When the Ti-Ir compound Ti$_3$Ir [No. 71] is calculated with DFT-LDA (remark: doubtful: it includes the strain energy of another functional's geometry), the total energy with respect to the Pm-3n structure is 17.12 meV/atom.